Simulation summary

Q: What does r2SCAN give for TaWIrRh5 in Amm2?
A: The mass density is 15.57 g cm⁻³, the mean NN distance is 2.696 Å, the a-axis lattice constant is 4.380 Å, the b is 5.487 Å, the c lattice constant is 9.512 Å and the mean distance between the rhodium site and the 12 closest atoms is 2.723 Å.

Q: What does r2SCAN give for Zr3Bi2Sn in Cmcm?
A: The mass density is 8.967 g cm⁻³, the mean NN distance is 2.934 Å, the a-axis lattice constant is 3.847 Å, the b is 10.83 Å, the c lattice constant is 14.41 Å and the mean distance between the tin site and the 7 closest atoms is 2.991 Å.